Computed values

With r²SCAN+rVV10, we obtain for K2MgU2Se6 [C2/m, no. 12] a quadrupole coupling size (Mg) of 1.58 MHz and a highest NQR line (Mg) of 0.470 MHz.
Calculations on CrGeSe4 [C2/m] with r²SCAN+rVV10 yield a quadrupole coupling size (Ge) of 2.38 MHz and a highest NQR line (Ge) of 0.395 MHz.
With r2SCAN meta-GGA, we obtain for LaCo3B [Imma, no. 74] a quadrupole coupling size (B) of 0.853 MHz and a highest NQR line (B) of 0.428 MHz.
With r2SCAN meta-GGA, we obtain for TaMnB4 [P6/mmm] a quadrupole coupling size (Mn) of 16.1 MHz, a highest NQR line (Mn) of 4.83 MHz, a field gradient Vzz (B) of 0.64 ×10²¹ V/m², a field gradient's asymmetry (B) of 0.00, a quadrupole coupling size (B) of 0.631 MHz and a highest NQR line (B) of 0.315 MHz.